Calculated properties

substitutional Cl on the O site in amorphous Ga-Zn-O (Ga:Zn = 2:1) (O site originally coordinated by two Ga at 1.82 and 1.84 Å and one Zn at 1.95 Å) was studied in r2SCAN meta-GGA (remark: a learned potential made the glass; not checked against measurements; one site in one model; includes a lasting rearrangement of the glass), where its (+1/-1) CTL below the CBM equals -0.58 eV. Within r2SCAN-D4//ωB97X-D3(BJ), the TaHCl2 + H channel of gas-phase TaH2Cl2 dissociation (remark: not checked against measurements) is found to have a BDE at 0 K of 2.94 eV. Within ωB97M-V/SMD//B3LYP-D4, the first transition state in the aqueous cleavage of the Si-N bond of SiH(NH2)2-NHSiH3 (a cluster model of hydrogen-rich nitride or polysilazane) by HF (3 further explicit waters, etchant at 1 mol/L, associative path; at this point: Si-F forms) is found to have a Si-N Wiberg bond order (bond to the leaving group) of 0.83, a central Si atomic charge (IAO) of 1.52 e, an IAO partial charge of the leaving nitrogen atom of -1.19 e and a Wiberg index of the developing Si···F bond of 0.05. The recoil ejection of SiH3 from the surface of Si(111), with one H on each top Si atom, then modified (added H: 5.2 per nm²) (kick along the outward normal to the group SiH3 as a whole, which has 1 Si-Si bond to the surface and whose Si lies 0.55 Å below the highest atom, 1.15 nm² cell at 0 K) was studied in RPBE on r2SCAN geometries (remark: the same calculation in r2SCAN missed its lab check on differences between elements' cohesive energies), where its neutral SiH3 removal energy at frozen geometry equals 2.63 eV. Hf(NO3)4 adsorbed on amorphous Al2O3 surface bearing 7.2 OH groups per nm² (lateral cell area: 1.11 nm²) was studied in rev-vdW-DF2//r2SCAN+rVV10 (remark: not checked against measurements; includes a surface proton's move; one patch of a glass that a learned potential made; the slab has a lower form), where its molecular E_ads, negative for exothermic adsorption equals -2.00 eV. The reaction MoCp2H2 → MoH(C5H5)2* + H* (MoCp2H2 = bis(cyclopentadienyl)dihydridomolybdenum) on bare Cu(111) surface (0.88 nm² supercell, gas pressure 10 Pa) was studied in transition-state theory on rev-vdW-DF2//r2SCAN+rVV10 (remark: this method missed its lab check on sticking probabilities), where its activation energy of the reaction from the adsorbed state, from the local Arrhenius slope at 250 °C equals 0.56 eV, its log10(k/s⁻¹) from the adsorbed state at 250 °C equals 7.9, its decadic logarithm of the reverse reaction rate constant, k in s⁻¹, at 250 °C equals 11.9 and its log10 of the fraction of impinging molecules that react at 250 °C equals -0.1. Within r2SCAN meta-GGA, the Be_Al–V_Al center in AlN (total spin moment of 1 μB in the -1 charge state and 0 μB in the -2 charge state) (remark: the spin is unsure; may be a broken-symmetry spin state; the pair isn't bound at some charges; from an extrapolated curve; such barriers missed their lab check, and real ones can be far lower) is found to have a classical activation energy for hole capture at charge -2, from the CC diagram of 0.92 eV. the polar Pca2₁ phase of HfO2 with 12.5 cat.% Sn (no applied stress, one quasirandom Hf28Sn4O64 supercell, single-domain homogeneous reversal, Pbcm-mediated, O crossing from one side of the cation planes to the other) was studied in r2SCAN+rVV10 (remark: this method missed its lab check; real films switch at far lower fields), where its ideal coercive field from the steepest point of the switching energy profile, forward equals 16.7 MV/cm and its backward-switching intrinsic E_c, from the steepest gradient of the energy–polarization path equals 16.7 MV/cm. Ni(C3H4N2)(OH)(H2O)4⁺ (aq) (octahedral, triplet, ligand bound by 1 ring N, protonated at ring N; ligand, in any protonation state: pyrazole) was studied in ωB97M-V/SMD//B3LYP-D4 with 12 explicit outer waters, where its total IAO charge of the explicit outer hydration shell equals 0.16 e. Within LAK ΔSCF on r2SCAN geometries, an O atom (neighbours Ga at 1.90 Å (which has 4 O), Zn at 1.96 Å (4 O), Zn at 2.08 Å (3 O), In at 2.23 Å (5 O); 2.67 Å from the defect) at interstitial H (charge -1; as H on metal; nearest metals Zn at 1.6 Å, Zn at 1.7 Å, Ga at 3.0 Å, In at 3.1 Å and Zn at 3.1 Å) in low-density amorphous structure of InGaZnO4 at 5.24 grams per cubic centimetre (remark: not checked against measurements; a learned potential made the glass; usually not the lowest form at this charge; includes a lasting rearrangement of the glass; without the cell's charged background, about 0.2 eV higher per unit of positive charge) is found to have an O 1s chemical shift in binding energy, referenced to the average of all O sites in the defect-free film of 0.29 eV. Within RPBE on r2SCAN geometries, vacancy-mediated Mn diffusion in cubic HfN (Fm-3m) (substitutional on the N site, paired with V_N) (remark: not checked against measurements; activation energies built on it missed their lab check) is found to have a 3D migration barrier of 2.15 eV and a highest saddle-point energy for solute jumps, relative to the most stable solute–vacancy pair of 1.71 eV. The reaction MoO2Cl2 → MoO2Cl* + Cl* on pristine (100) surface of TiC (lateral cell area: 1.21 nm²) was studied in r2SCAN+rVV10 (remark: not checked against measurements), where its reaction energy to the adsorbed products, relative to the separated reactants equals -2.62 eV.